Task: estimate the r²SCAN+rVV10 result for the etch step (*Ge)GeH2F → *GeF + GeH2(g) (GeH2 leaving) on H/Ge(111) at a coverage of one H on every top-layer Ge atom (1.25 nm² surface cell) (remark: this method missed its lab check on barriers; the products lie above the transition state; the saddle covers only part of the step).
Answer: Ea 1.62 eV and max(E_later − E_earlier) over all pairs of states on the reaction pathway, desorption included 2.40 eV

Q: What does HSE06-D3(BJ)//r²SCAN+rVV10 give for the reaction O-SiH3* + HCOOH → O-SiH2(O2CH)* + H2 (co-reactant's ligand exchange; following O-H* + SiH3(NiPr2) → O-SiH3* + HNiPr2; the grafted Si is bonded to one O of the surface) on OH-terminated α-cristobalite SiO2(101) with 4.9 OH nm⁻² as single silanols (1.63 nm² supercell) (remark: r2SCAN+rVV10 missed its lab check on barriers)?
A: The E_act (adsorbed reactants → TS) is 1.33 eV, the transition-state energy relative to the separated reactants is 0.58 eV and the ΔE‡_rev (adsorbed products → TS) is 1.40 eV.

Q: What does HSE06-D3(BJ)//r²SCAN+rVV10 give for the reaction C2H4(g) → C2H4* (addition to dangling bonds; one C atom bonds to each site) at the two atoms of the upper terrace's last dimer (bare Si and bare Si) on H-covered Si(001)-(2×1) with rebonded SB step edges, apart from the reacting sites (4.73 nm² surface cell) (remark: r2SCAN+rVV10 missed its lab check on barriers)?
A: The barrier height referenced to the adsorbed state is 0.04 eV, the transition-state energy relative to the separated reactants is -0.48 eV and the barrier for the reverse reaction is 1.93 eV.

Q: What does RPBE//r²SCAN+rVV10 give for the reaction Ta-N-H* + Ti(NMe2)4 → Ta-N-Ti(NMe2)3* + HNMe2 (next cycle's ligand exchange; following N-H* + TaCl5 → N-TaCl4* + HCl and then N-TaCl4* + NH3 → N-TaCl3(NH2)* + HCl and then N-TaCl3(NH2)* + NH3 → N-TaCl2(NH2)2* + HCl and then N-TaCl2(NH2)2* + NH3 → N-TaCl(NH2)3* + HCl and then N-TaCl(NH2)3* + NH3 → N-Ta(NH2)4* + HCl; the grafted Ta is bonded to one NH of the surface) on β-Si3N4(0001) with 6.0 NH2 and 6.0 NH per nm² (1.50 nm² cell) (remark: r2SCAN+rVV10 missed its lab check on barriers; a lower path may exist; other bonds change too)?
A: The ΔE‡, largest minimum-to-saddle rise is 1.25 eV, the transition-state energy relative to the separated reactants is 1.79 eV, the ΔE‡_rev (adsorbed products → TS) is 0.56 eV and the overall barrier Eb (biggest climb from any state to a downstream state, up to and including desorption) is 1.79 eV.